Computed values

substrate-free HfO2 film 6 cation layers thick, cut parallel to the (001) plane of the monoclinic P21/c crystal, at -3% biaxial strain, bare; HSE06 on r2SCAN+rVV10 geometries (remark: not checked against measurements; the k-mesh can miss a band edge); ionization energy averaged over both surfaces: 8.46 eV; electron affinity χ (two-surface average): 3.00 eV; calculated band gap (counting any surface states): 5.46 eV
a free-standing (-111) film of 5 cation layers cut from monoclinic (P21/c) Hf0.5Zr0.5O2, Hf and Zr in alternate planes, with 3 H2O taken up on each face per 44 Å² cell; one-shot HSE06 on r2SCAN+rVV10 orbitals and geometries (remark: not checked against measurements; sensitive to the arrangement of H; the k-mesh can miss a band edge); ionization energy averaged over both surfaces: 6.89 eV; electron affinity χ (two-surface average): 1.35 eV; calculated band gap (counting any surface states): 5.54 eV
a free-standing (111) film of 5 cation layers cut from cubic P-43m ZrO2, with 2 × (O replaced by NH) on each face per 45 Å² cell; r2SCAN+rVV10 (remark: not checked against measurements; the film left that phase as it relaxed, and what it became depends on the search; sensitive to the arrangement of H; the k-mesh can miss a band edge); ionization energy averaged over both surfaces: 5.52 eV; electron affinity χ (two-surface average): 2.04 eV; calculated band gap (counting any surface states): 3.48 eV